| formula | system | functional | remark | excess energy over the mean of the next higher and next lower charge states (positive means never the ground state) [eV] |
|---|---|---|---|---|
| amorphous In-Ga-Zn oxide (In:Ga:Zn = 2:1:1) | O vacancy holding one H (charge 0; as H on metal; the missing O was bonded to 3 In and 1 Zn; nearest metals In at 1.8 Å, Zn at 2.1 Å, In at 2.2 Å, In at 2.4 Å and Ga at 3.3 Å) | HSE | not checked against measurements; a learned potential made the glass; it may ionize in a larger cell | 0.55 |
| amorphous InGaZnO4 (cooled at 270 K/ps) | O vacancy (charge +1; the missing O was bonded to 1 In and 2 Ga; nearest metals Ga at 1.5 Å, Ga at 1.7 Å, In at 2.4 Å, In at 3.4 Å and In at 3.7 Å) | HSE | not checked against measurements; a learned potential made the glass | 1.21 |
| amorphous ternary oxide containing gallium and zinc in a mole ratio of 1 to 2 | O vacancy holding one H (charge 0; as H on metal; the missing O was bonded to 1 Ga and 2 Zn; nearest metals Zn at 1.4 Å, Zn at 2.0 Å, Ga at 2.6 Å, Ga at 3.2 Å and Zn at 3.5 Å) | HSE | not checked against measurements; a learned potential made the glass | 0.63 |
| Ga$_{2}$O$_{3}$ with an amorphous structure | O vacancy (charge +1; the missing O was bonded to 3 Ga; nearest metals Ga at 1.8 Å, Ga at 2.1 Å, Ga at 3.0 Å, Ga at 3.2 Å and Ga at 3.3 Å) | HSE | not checked against measurements; a learned potential made the glass | 1.20 |
| amorphous ternary oxide containing gallium and zinc in a mole ratio of 1 to 1 | O vacancy holding one H (charge 0; as H on metal; the missing O was bonded to 2 Ga and 1 Zn; nearest metals Ga at 1.6 Å, Ga at 1.9 Å, Zn at 2.5 Å, Zn at 3.0 Å and Zn at 3.3 Å) | HSE | not checked against measurements; a learned potential made the glass | 1.38 |
| non-crystalline In–Ga–Zn oxide with [In]:[Ga]:[Zn] = 10:1:1 | O vacancy holding one H (charge 0; as H on metal; the missing O was bonded to 3 In; nearest metals In at 2.1 Å, In at 2.1 Å, In at 3.1 Å, In at 3.7 Å and Ga at 3.7 Å) | HSE | not checked against measurements; a learned potential made the glass; it may ionize in a larger cell | 0.39 |
| amorphous In-Ga-Zn oxide (In:Ga:Zn = 1:1:4) | O vacancy holding two H (charge +1; as two H on metals; the missing O was bonded to 1 In and 3 Zn; nearest metals Zn at 1.8 Å, Zn at 1.9 Å, Zn at 2.1 Å, In at 2.6 Å and Ga at 3.2 Å) | HSE | not checked against measurements; a learned potential made the glass | 2.17 |
| amorphous ternary oxide containing indium and zinc in a mole ratio of 1 to 2 | O vacancy (charge +1; the missing O was bonded to 2 In and 2 Zn; nearest metals In at 2.0 Å, Zn at 2.1 Å, In at 2.2 Å, Zn at 2.9 Å and Zn at 3.5 Å) | HSE | not checked against measurements; a learned potential made the glass; it may ionize in a larger cell | 0.79 |
| non-crystalline In–Ga–Zn oxide with [In]:[Ga]:[Zn] = 1:2:1 | O vacancy (charge +1; the missing O was bonded to 1 In, 2 Ga and 1 Zn; nearest metals Ga at 1.9 Å, Zn at 2.0 Å, In at 2.3 Å, Ga at 2.5 Å and Ga at 3.1 Å) | HSE | not checked against measurements; a learned potential made the glass | 1.76 |
| non-crystalline In–Ga–Zn oxide with [In]:[Ga]:[Zn] = 1:3:6 | O vacancy (charge +1; the missing O was bonded to 1 Ga and 3 Zn; nearest metals Ga at 1.8 Å, Zn at 1.9 Å, Zn at 2.3 Å, Zn at 2.7 Å and Zn at 3.0 Å) | HSE | not checked against measurements; a learned potential made the glass | 0.91 |
| amorphous Ga-Zn oxide (Ga:Zn = 5:1) | O vacancy (charge +1; the missing O was bonded to 3 Ga and 1 Zn; nearest metals Ga at 1.7 Å, Ga at 2.1 Å, Ga at 2.1 Å, Zn at 2.7 Å and Ga at 3.5 Å) | HSE | not checked against measurements; a learned potential made the glass | 1.11 |